{"formula": "Sr4ZrTi3O12", "sg": "Pmmm", "xc": "HSE06 hybrid DFT", "computed band gap [eV]": 3.55}
{"formula": "Sr3Mg7Ge4", "sg": "C2/m", "xc": "HSE06 hybrid DFT", "computed band gap [eV]": 0.00}
{"formula": "Cd2Cs2PbS4", "sg": "C2/m, no. 12", "xc": "HSE06 hybrid DFT", "computed band gap [eV]": 2.59}
{"formula": "Br5PdSr", "sg": "C2/c, no. 15", "xc": "HSE06 hybrid DFT", "computed band gap [eV]": 1.04}